Calculated properties

[r2SCAN] Nb (space group Im-3m), in shear on (110) along [1-11], other stresses relaxed (remark: the structure may change to another form before the highest stress): true shear stress τ at γ = 2.4% = 0.18 GPa, true shear stress τ at γ = 3.5% = 0.45 GPa, true shear stress τ at γ = 5.2% = 1.08 GPa, true shear stress τ at γ = 7% = 1.80 GPa, true shear stress τ at γ = 10.5% = 3.38 GPa, true shear stress τ at γ = 14% = 4.88 GPa
[PBEsol] SiC (space group P63mc, hexagonal), 4H, (11-22)[-1-123] shear, all other stress components relaxed: true shear stress τ at γ = 1.4% = 2.40 GPa, true shear stress τ at γ = 3.5% = 5.86 GPa, true shear stress τ at γ = 7% = 11.2 GPa, true shear stress τ at γ = 10.5% = 16.1 GPa, true shear stress τ at γ = 14% = 20.3 GPa, true shear stress τ at γ = 17.5% = 23.9 GPa
[r2SCAN] LiTaO3 (space group R3c, rhombohedral), structure type LiNbO3, shear plane (11-20), shear direction [1-100], other σ_ij = 0 (remark: past the first instability in r2SCAN): true shear stress τ at γ = 17.5% = 11.9 GPa, true shear stress τ at γ = 18.4% = 11.7 GPa, true shear stress τ at γ = 19.2% = 11.4 GPa, true shear stress τ at γ = 21% = 7.50 GPa
[r2SCAN] ZrO2 (space group P42/nmc, tetragonal), tetragonal structure, in shear on (011) along [100], other stresses relaxed: true shear stress τ at γ = 1.4% = 0.89 GPa, true shear stress τ at γ = 2.4% = 1.27 GPa, true shear stress τ at γ = 3% = 1.38 GPa, true shear stress τ at γ = 3.5% = 1.45 GPa, true shear stress τ at γ = 3.9% = 1.40 GPa, true shear stress τ at γ = 4.4% = 1.07 GPa
[RPBE] AlN (space group P63mc), wurtzite structure, under a constant hydrostatic pressure of 8 GPa, in shear on (0001) along [1-100], other stresses relaxed, stress and strain counted from the hydrostatic state: true shear stress τ at γ = 21% = 17.4 GPa, true shear stress τ at γ = 24.5% = 18.3 GPa, true shear stress τ at γ = 28% = 18.6 GPa, true shear stress τ at γ = 31.5% = 18.0 GPa
[r2SCAN] GaAs (space group F-43m, cubic), sheared along [11-2] on (111) with all other stress components relaxed to a constant 2 GPa hydrostatic tension, stress and strain in excess of their hydrostatic values: true shear stress τ at γ = 1.4% = 0.53 GPa, true shear stress τ at γ = 3.5% = 1.28 GPa, true shear stress τ at γ = 7% = 2.41 GPa, true shear stress τ at γ = 10.5% = 3.39 GPa, true shear stress τ at γ = 14% = 4.21 GPa, true shear stress τ at γ = 17.5% = 4.91 GPa
[RPBE] SrTiO3 (space group Pm-3m, cubic), cubic perovskite-type, shear loading on the (110)[1-10] system, other σ_ij = 0 (remark: in r2SCAN the structure is unstable, or nearly so, even before it's strained): true shear stress τ at γ = 21% = 15.5 GPa, true shear stress τ at γ = 24.5% = 16.7 GPa, true shear stress τ at γ = 28% = 17.3 GPa, true shear stress τ at γ = 31.5% = 17.6 GPa, true shear stress τ at γ = 35% = 17.4 GPa, true shear stress τ at γ = 38.5% = 17.1 GPa
[RPBE] Au (space group Fm-3m, cubic), sheared along [11-2] on (111), cell otherwise free to relax (remark: so low a stress is rough, and there may be a later peak): true shear stress τ at γ = 17.5% = 0.36 GPa